First-principles data

* B1 magnesium oxide, F at the O position adjacent to Ga at the Mg position, charge +1, spin 1/2, about C4v symmetry, nucleus: Mg with 1 F at 1.95 Å and 5 O at 1.99 to 2.10 Å, 4.49 Å from the atom with the most spin: PBEsol on HSE06 geometries (remark: this charge is never the stable one) ²⁵Mg NQCC -2.82 MHz, local spin population from Voronoi analysis 0.004 electrons